Computed values

the elementary step *Si2H6 → 2 *SiH3 on Mo(110) in the presence of 2.9 preadsorbed (CH3)3CN species per nm² (slab area 1.75 × 10⁻¹⁴ cm² per cell) was studied in r2SCAN+rVV10//rev-vdW-DF2 (remark: not checked against measurements; it may split as it lands; an adsorbed state may be short-lived), where its energy change of the surface reaction, each species adsorbed on its own equals -4.31 eV.
NH3(ads) → NH2(ads) + H(ads) on Ru(0001) at an O precoverage of 11.8 nm⁻² (slab area 1.02 × 10⁻¹⁴ cm² per cell) was studied in r2SCAN+rVV10//rev-vdW-DF2 (remark: not checked against measurements), where its energy change of the surface reaction, each species adsorbed on its own equals 1.27 eV.